Computed values

Compound  Space group  Method  Result
MgHfSb  P4/nmm  PET-MAD-S 1.6 (machine-learned potential)  elastic constant C44 33.78 GPa; Poisson's ratio (Hill average) 0.263; longitudinal speed of sound in a polycrystal 3.960 km/s; transverse speed of sound in a polycrystal 2.246 km/s; elastic Debye temperature 262.7 K
CoPdNi₄  P4mm, no. 99  MACE-MPA-0 (machine-learned potential)  elastic constant C44 130.4 GPa; Poisson's ratio (Hill average) 0.300; longitudinal speed of sound in a polycrystal 5.920 km/s; transverse speed of sound in a polycrystal 3.163 km/s; elastic Debye temperature 462.6 K
K₃H₂Cl  P-3m1, no. 164  SevenNet-0 (machine-learned potential)  elastic constant C44 10.78 GPa; Poisson's ratio (Hill average) 0.251; longitudinal speed of sound in a polycrystal 4.171 km/s; transverse speed of sound in a polycrystal 2.406 km/s; elastic Debye temperature 266.6 K
RbSrSb  P4/nmm, no. 129  PET-OMat-S+D3(BJ) (machine-learned potential)  elastic constant C44 5.17 GPa; Poisson's ratio (Hill average) 0.298; longitudinal speed of sound in a polycrystal 2.712 km/s; transverse speed of sound in a polycrystal 1.453 km/s; elastic Debye temperature 136.6 K
IrO2  P42/mnm  MACE-MPA-0 (machine-learned potential)  elastic constant C44 99.91 GPa; Poisson's ratio (Hill average) 0.356
TaIr₂Cu  I4/mmm, no. 139  PET-MAD-S 1.6 (machine-learned potential)  elastic constant C44 129.2 GPa; Poisson's ratio (Hill average) 0.337; longitudinal speed of sound in a polycrystal 4.404 km/s; transverse speed of sound in a polycrystal 2.183 km/s; elastic Debye temperature 298.5 K
RbNbI₆  R-3, no. 148  GGA-PBEsol  elastic constant C44 7.91 GPa; highest zone-centre vibration of the computed cell 162.9 cm⁻¹; Poisson's ratio (Hill average) 0.335; longitudinal speed of sound in a polycrystal 1.825 km/s; transverse speed of sound in a polycrystal 0.909 km/s; elastic Debye temperature 89.73 K
Na₂TeI₆  R-3, no. 148  r2SCAN+D3(BJ)  elastic constant C44 5.95 GPa; Poisson's ratio (Hill average) 0.262
MgPtGa3  I4mm  MACE-MPA-0 (machine-learned potential)  elastic constant C44 22.68 GPa; Poisson's ratio (Hill average) 0.374; longitudinal speed of sound in a polycrystal 3.571 km/s; transverse speed of sound in a polycrystal 1.603 km/s; elastic Debye temperature 204.7 K
PdNiSn4  P4/mmm  MACE-MPA-0 (machine-learned potential)  elastic constant C44 14.42 GPa; Poisson's ratio (Hill average) 0.371; longitudinal speed of sound in a polycrystal 3.647 km/s; transverse speed of sound in a polycrystal 1.650 km/s; elastic Debye temperature 196.2 K
Ti₂PtSi₂  P4/mbm, no. 127  PET-MAD-S 1.6 (machine-learned potential)  elastic constant C44 109.1 GPa; Poisson's ratio (Hill average) 0.249; longitudinal speed of sound in a polycrystal 5.993 km/s; transverse speed of sound in a polycrystal 3.462 km/s; elastic Debye temperature 466.3 K
Ga₂SiSe  I-42d, no. 122  HSE06 hybrid DFT  elastic constant C44 47.12 GPa; Poisson's ratio (Hill average) 0.249; longitudinal speed of sound in a polycrystal 5.063 km/s; transverse speed of sound in a polycrystal 2.927 km/s; elastic Debye temperature 339.4 K